Calculated properties

crystal, space group, case, functional, remark, result
missing O atom near the SiO2-on-Si3N4 interface, -, "site in the amorphous SiO2 film, 2.7 Å off interface 1, CN = 2 (Si)", HSE06 hybrid DFT, one site in one model; this method missed its lab check; includes rebonding, "unrelaxed trap level (+1 → 0, initial-state geometry) above the valence band top of amorphous Si3N4 3.98 eV; reorganization energy in the final charge state, q = +1 → 0 2.87 eV; mass-weighted displacement ΔQ between charge states +1 and 0 13.2 amu^½ Å"
lanthanum-doped wurtzite GaN (25% of cation sites), -, "zero stress, single Ga36La12N48 SQS, homogeneous polarization switching via the nonpolar h-BN-like phase", r2SCAN meta-GGA, not checked against measurements, "transition-state energy for polarization switching, relative to the initial polar state 366.8 meV per formula unit; energy of the polarization-reversed state with respect to the starting state, for a fixed dopant arrangement 14.8 meV per formula unit; Ps = ΔP/2 along the c axis 113.2 μC cm⁻²"
copper, No. 225, "cleavage along a (111) plane doped with Ni at Cu sites, Ni areal density 4.52 nm⁻², i.e. 1 per 4 in-plane primitive cells, uncharged cell, interlayer spacing 2.06 Å at the cut", RPBE on rescaled r2SCAN geometries, the same calculation in r2SCAN missed its lab check, "change in relaxed work of separation per Ni atom (bulk-to-surface segregation energy, negative if embrittling) 0.24 eV; relative change in relaxed work of separation with respect to the pure crystal 7.3 %"
W(CH3NCH2)* → W* + CH3NCH2* on the W(110) surface, -, -, harmonic transition-state theory on rev-vdW-DF2, this method missed its lab check on barriers, "log10(k1/s⁻¹), forward step, T = 200 °C 7.6; log10(k1/s⁻¹), forward step, T = 300 °C 8.6; log10(k1/s⁻¹), forward step, T = 400 °C 9.3; base-10 logarithm of the per-site reverse rate constant in s⁻¹ at 300 °C and unit coverages 5.7"
amorphous InGaZnO4, -, "O atom (bonded to 2 Ga and 1 Zn; 2.69 Å from the defect) at interstitial H (charge -1; as H on metal; nearest metals Ga at 1.6 Å, Zn at 2.0 Å, Ga at 2.8 Å, In at 3.0 Å and Ga at 3.3 Å)", r2SCAN meta-GGA, "not checked against measurements; a learned potential made the glass; usually not the lowest form at this charge; includes a lasting rearrangement of the glass; without the cell's charged background, about 0.2 eV higher per unit of positive charge; with the core hole its sign may differ", initial-state O 1s core-level binding energy shift relative to the O average in the defect-free film 0.07 eV; initial-state oxygen 1s core-electron binding energy minus that of the same atom without the defect -0.02 eV
dizirconium silicide, No. 140, "hop of a host Si atom into an adjacent Si vacancy, d = 2.65 Å, Δ(x, y, z) = (0, 0, -0.5) in fractional coordinates", LAK + a wind-force scattering model, the same calculation in r2SCAN missed its lab check; the scattering model may not suit this case; its sign is often wrong in transition metals, "K (= Z*w·ρ, j ∥ jump direction, negative along the electron flow) 352 μΩ-cm"
gaseous Ti(MeCp)I3⁺, -, "doublet, rearranged, cation of: triiodo(methylcyclopentadienyl)titanium", ωB97X-D3(BJ), -, Hirshfeld charge on Ti 0.26 e; lowest I Hirshfeld atomic charge 0.04 e; highest q_Hirshfeld among the I atoms 0.16 e; Hirshfeld spin density on Ti -0.01; least positive Hirshfeld spin population of any iodine atom 0.01; maximum Hirshfeld atomic spin population for I 0.49
clean NiSi(010) slab (Miller indices referred to the Pnma cell with b shortest), -, "C atom (in C4H10Al; bonded to 2 H, C and Al) of reacted AlEt3 (split into C4H10Al (on Ni) and C2H5 (on Si)), 0.89 nm⁻² coverage", RPBE ΔSCF on r2SCAN+rVV10 geometries, "not checked against measurements; the thin slab distorts; the surface is metastable, as it has a lower form; other products may be lower", "core-level C 1s binding-energy shift (relative to C bonded to 2 H, C and Al in gaseous AlEt3, after adding the adsorbate-free surface's work function) -1.06 eV"
boron nitride, No. 216, "glide on (111) with slip vector 1/2[1-10], shuffle-set slip, 2×10²⁰ valence-band holes per cubic centimeter", PBEsol on r2SCAN geometries, not checked against measurements, unstable SFE with out-of-plane relaxation only 7064 mJ/m²
an adlayer of OH on Co/Si-terminated CoSi2(110), -, 1.21 nm² cell, rev-vdW-DF2, "not checked against measurements; the surface itself rearranges; at best metastable in rev-vdW-DF2; may be far too high, as forms that rebuild the surface were set aside", "ΔEf per adsorbate at 14.8 nm^-2 vs. H2O(g) and H2(g), mean -0.69 eV"
aluminum nitride, -, "N-site H, charge state +2", GGA-PBEsol, -, H–Al distance to the 3 nearest Al neighbors 2.02 Å; H–Al stretching force constant for the 3 nearest Al neighbors -0.5 eV/Å²; separation between hydrogen and its 4th closest neighboring aluminum atom 2.54 Å; spring constant along the line from hydrogen to the 4th closest aluminum atom -0.9 eV/Å²
transition structure for formation of RhH(CO)2 and CH2CHCH2SiH2SiH3 via gas-phase ligand exchange of Rh(CH2CHCH2)(CO)2 with Si2H6, -, "S = 0 pathway, step 1 of 2", ωB97X-D3(BJ), -, scissile Rh–C bond distance 2.15 Å; Rh-C Mayer bond order (bond broken by the reaction) 1.79; scissile Si–H bond distance 1.63 Å; Si-H Mayer bond order (bond broken by the reaction) 0.60; d(Rh–H) for the bond formed by the reaction 1.74 Å; Mayer bond order of the Rh–H bond formed in the reaction 0.37
isolated Cu atom on 2×1-reconstructed Ge(100) with each dimer atom capped by one H, -, -, transition-state theory on r2SCAN+rVV10, "this method missed its lab check on barriers; the adatom is metastable, as it's lower once it enters or rearranges the surface", "rate constant k_hop(25 °C) per path, second easiest direction 830000 s⁻¹; rate constant k_hop(100 °C) per path, second easiest direction 1.6e+07 s⁻¹; rate constant k_hop(250 °C) per path, second easiest direction 4.4e+08 s⁻¹; rate constant k_hop(400 °C) per path, second easiest direction 2.8e+09 s⁻¹"
amorphous Si3N4 with 4.3 NH2/nm² and 4.3 NH/nm², -, "band of the rock of NH2 bonded to Si (the lower in wavenumber of 2 such; 4 modes per cell), simulation cell of 1.2 nm²", r2SCAN+rVV10, "one small patch, and a learned potential made the glass", relative contribution of the named vibration to the band 75 %
"Ru(0001), with a quarter layer of O in hcp hollows (2×2)", -, "C atom (bonded to 3 H and N; C-N 1.45 Å; one of 3 alike) of intact adsorbed Al(NMe2)3, coverage 0.99 per nm²", RPBE ΔSCF on r2SCAN+rVV10 geometries, "its lab check passed, but had no case like this", BE(C 1s) relative to the Fermi edge with single-line experimental calibration 285.33 eV
"amorphous multicomponent oxide with In, Ga and Zn cations in a mole ratio of 1:2:1", -, "O atom (neighbours Zn at 1.96 Å (which has 4 O), In at 2.10 Å (5 O), Ga at 2.14 Å (5 O), In at 2.16 Å (6 O)), quenched structure 2, no defects, broadening of 1 eV, energy axis shifted so the ZnO peak matches experiment", r2SCAN with half a core hole, such values missed their lab check; a learned potential made the glass, X-ray absorption onset E_onset at the O K edge (0.25 Mb criterion) 531.89 eV; O K-edge XAS centroid (528–548 eV) 538.64 eV; O K-edge NEXAFS peak position (1st of 2) 534.9 eV; photon energy of O K-edge absorption peak 2 of 2 538.9 eV